First-principles data

Calculations on SnSi2CGe2 (Imm2) (+2.4% equibiaxial strain in (100)) with DFT (PBE) yield a density of states within about 0.2 eV of the Fermi level of 0.032 states/eV per atom, an energy relative to the unstrained cell of 13.86 meV/atom and a mean in-plane stress, positive in tension of 4.601 GPa.

With DFT (PBE), we obtain for ordered Sn0.5Ge0.5 (I-4m2) (under uniaxial strain of +1.2% in the [110] direction) a density of states within about 0.2 eV of the Fermi level of 0.463 states/eV per atom, a mean Fermi velocity of 12.04 10⁵ m/s and a uniaxial stress, positive in tension of 1.244 GPa.